r2SCAN+SOC gives ordered GaSb0.75P0.25 (P-43m) (remark: doubtful: the gap is so narrow that the bands may be crossed or inverted) a calculated band gap of 0.0 eV.